Formula	Symmetry	System	Theory	Remark	ΔE_sub [eV]
Heusler Co2FeSi	-	zinc incorporated on the silicon sublattice (ZnSi), 1/8 substitution	DFT-LDA	doubtful: it includes the strain energy of another functional's geometry	0.71
orthorhombic ZnGeN2	Pna21	Au substituting for Zn, 1 in 8	BLYP	doubtful: it includes the strain energy of another functional's geometry	4.44
In3Cu2Co2Sb3	P3m1	gallium incorporated on the cobalt sublattice (GaCo) (next to 1 Cu, 1 In and 6 Sb), 1/6 substitution	vdW-DF-cx	doubtful: it includes the strain energy of another functional's geometry	0.45
Cu2HgSiS4	Pmn21	arsenic incorporated on the silicon sublattice (AsSi), 1/4 substitution	r2SCAN+rVV10	doubtful: it includes the strain energy of another functional's geometry	2.76
V4GaC2	Cmcm	cadmium incorporated on the gallium sublattice (Cd_Ga), 1/6 substitution	DFT-LDA	doubtful: it includes the strain energy of another functional's geometry	1.93
Y4Zn3Sn	R-3m	zirconium incorporated on the yttrium sublattice (ZrY) (next to 1 Sn, 6 Y and 7 Zn), 1/16 substitution	PET-OMat-S (machine-learned potential)	-	0.54
CsLi2H6N3	Cmcm	Ge substituting for N (5-fold site), 1 in 12	LAK	doubtful: it includes the strain energy of another functional's geometry	2.42
Sc6As5Te	C2/m	yttrium incorporated on the scandium sublattice (YSc) (site 2 of 2), 1/18 substitution	PET-OMat-S (machine-learned potential)	-	-0.27
enargite (Cu3AsS4)	-	iridium incorporated on the arsenic sublattice (IrAs), 1/4 substitution	r2SCAN+SOC	doubtful: it includes the strain energy of another functional's geometry	0.07
AlB2-type tantalum diboride	-	titanium incorporated on the tantalum sublattice (TiTa), 1/8 substitution	DFT (PBEsol)	-	-1.50
TlSe-type InGaTe2	I4/mcm	antimony incorporated on the indium sublattice (SbIn), 1/8 substitution	WC	doubtful: the cell's symmetry or starting geometry may have kept it from a lower structure	1.31
ilmenite-type zinc metastannate	-	calcium incorporated on the zinc sublattice (CaZn), 1/8 substitution	optB88-vdW	doubtful: it includes the strain energy of another functional's geometry	-3.71